| compound | symmetry | functional | result |
|---|---|---|---|
| Cl6CsPuV | P312 | r²SCAN+U+rVV10 | ΔE_hull 80 meV atom⁻¹; mass per unit volume 3.50 g/cc |
| C2Fe5 | C2/c | r²SCAN | N(E_F) 0.46 per eV per atom |
| CaGeNi | P4/nmm | r²SCAN | mean imaginary dielectric constant ε₂ due to interband transitions at wavelengths of 800 to 2500 nm 17 |
| Au4GaSc5 | P4/mmm | r²SCAN | average volume per atom 19.3 A^3/atom |
| Ca3N2Sn3Sr4 | Cmmm | r²SCAN | N(E_F) 0.069 per eV per atom |
| As4MgZr3 | Cmmm | r²SCAN | average volume per atom 20.4 A^3/atom |
| AgCa2IrO6 | P1 | r²SCAN | E_f -1.66 eV atom⁻¹ |
| AuBa6NiPd2 | R3 | r²SCAN | average volume per atom 40.2 A^3/atom |
| ClRaSe | Immm | r²SCAN+rVV10 | hole effective mass along the b axis 0.85 m₀; hole effective mass along a 1.8 m₀ |
| Ni8Ga | I4/mmm | r²SCAN | shortest Ni–Ni bond length 2.44 Å; nearest-neighbour Ni–Ga distance 2.49 Å |
| F5PbYb | C2/c | r²SCAN shifted to the HSE06 gap | direct absorption edge (α = 1 μm⁻¹) 5.31 eV; calculated absorption threshold measured from the band-gap energy 0.02 eV; direct absorption edge (α = 10 μm⁻¹) 9.98 eV; α at 589 nm (direct transitions only) 0.00 per μm; ideal PCE at 0.5 μm absorber thickness (direct transitions only) 0.0 % |
| GaMg2P2Rh5 | P4/mbm | r²SCAN | lightness in the CIE L*a*b* color space 77; redness (a*) 0.00; CIELAB b* 4; CIELAB chroma C* 4 |